Computed values

[PBE+D3(BJ)] monoclinic TiPtS4 [P2/m]: VRH shear modulus G = 29.24 GPa, modulus of elasticity (Hill average) = 72.18 GPa, isotropic Poisson ratio (VRH) = 0.234